At the DFT (r2SCAN) level, a (0001)-oriented surface of Fe7Pt6 (No. 166) (remark: on the Pt side of (0001), S next to Fe and Pt, H to Pt) shows an energy of dissociatively adsorbed H2S with adjacent fragments, using the r²SCAN functional of -1.64 eV.
At the DFT (r2SCAN) level, a (112)-oriented surface of NbPd6Zn (No. 123) (remark: on (112), next to Nb and Pd) shows an energy of dissociatively adsorbed H2S with adjacent fragments, using the r²SCAN functional of -2.33 eV.